Simulation summary

Crystal & Space group & System & Functional & Remark & Result \\
\hline
low-cristobalite SiO$_{2}$(101) carrying 4.9 single (Q³) SiOH groups per 100 Å² & - & reaction O-WF5* + tBuOH → O-WF4(OtBu)* + HF (co-reactant's ligand exchange; following O-H* + WF6 → O-WF5* + HF; the grafted W is bonded to one O of the surface), simulation cell of area 1.63 nm² & transition-state theory on HSE06-D3(BJ)//r²SCAN+rVV10 & r2SCAN+rVV10 missed its lab check on barriers; a higher saddle may lie on the way & lg(k/s⁻¹) for passage over the barrier from the adsorbed state at 100 °C -3.7; lg(k/s⁻¹) for passage over the barrier from the adsorbed state at 200 °C -0.4; lg(k/s⁻¹) for passage over the barrier from the adsorbed state at 300 °C 1.7; lg(k/s⁻¹) for passage over the barrier from the adsorbed state at 400 °C 3.3 \\
TiN & Fm-3m & free-standing 1.6 nm diameter [100] nanowire, Ti$_{45}$N$_{45}$ per period, 90 atoms in total & r²SCAN & this method missed its lab check on elements' work functions & work function 2.73 eV \\
second transition state in the aqueous cleavage of the Si-H bond of SiH(GeH3)2-H (a cluster model of SiGe) by NH2O⁻ & - & 3 further explicit waters, etchant at 1 mol/L, associative path; at this point: Si-H breaks and 2 H transfers & ωB97M-V/SMD//B3LYP-D4 & - & Wiberg bond order between the central Si and the leaving H 0.16; intrinsic atomic orbital (IAO) charge on the Si center 0.67 e; IAO atomic charge on the departing H atom -0.27 e \\
alpha-Al$_{2}$O$_{3}$ & R-3c & vacancy–La defect pair (VO–LaAl), net magnetization 1 μB (q = +1), 0 μB (q = 0) & HSE06 & such values missed their lab check & PL band width W(0 K) for electron capture by the +1 state 0.69 eV; emission FWHM at 0 K for hole capture in charge state 0 0.71 eV \\
antiparallel bilayer of H-WTe2 on GaS in AbbA CbC stacking & - & registry given bottom first, anions in caps, strained to a shared lattice constant a & HSE06 on r²SCAN+rVV10 geometries & not checked against measurements & vacuum-aligned VBM at K (upper-side vacuum) -5.016 eV; layer 1 contribution to the VBM (layers counted from the bottom) 0.00 %; layer 2 contribution to the VBM (layers counted from the bottom) 100 %; conduction band edge at K with respect to the vacuum level above the slab -3.615 eV; projected weight of the lowest-energy conduction band state on layer 1 from the bottom 0.00 %; projected weight of the lowest-energy conduction band state on layer 2 from the bottom 100 % \\
the reaction dmap* → CH3N(CH3)CH2C(CH3)O* + H* on Al/Ni-terminated NiAl(110) precovered with 6.4 O per nm² & - & 0.94 nm² cell, dmap: 1-dimethylamino-2-propoxide & harmonic transition-state theory on r²SCAN+rVV10//rev-vdW-DF2 & the same calculation in rev-vdW-DF2 missed its lab check on clean surfaces' barriers; the surface itself rearranges; the layer rearranges into a higher form than its reference, and a lower one may exist; the barrier may be too high, as the path starts above the reactants' lowest state; the search may have missed a lower arrangement of the layer & log10 of the reverse rate constant in s⁻¹ at 300 °C, per site at unit coverages 7.1 \\
Si(111), with one Cl on each top Si atom & - & etch step (*Si)2SiCl2 → the surface without it + SiCl2(g) (SiCl2 leaving; once the site has reacted with 1 Cl2), 1.15 nm² cell & rev-vdW-DF2//r²SCAN+rVV10 & r2SCAN+rVV10 missed its lab check on desorption; an adsorbed atom starts beneath the surface; includes the strain of a crowded layer; other bonds change too & energy to desorb the gaseous product 0.10 eV \\
clean Ge(001)-2×1 & - & reaction GeH3CH3(g) → GeH2CH3* + H* (dissociative adsorption) at neighbouring atoms of two dimers in one row (bare Ge and bare Ge), 2.56 nm² cell & RPBE//r²SCAN+rVV10 & r2SCAN+rVV10 missed its lab check on barriers & ΔE‡ (from the adsorbed state) 0.50 eV; E$_{TS}$ relative to separated reactants 0.67 eV; reverse activation energy 1.43 eV; overall reaction barrier, maximum energy rise from any state to a subsequent state 0.67 eV \\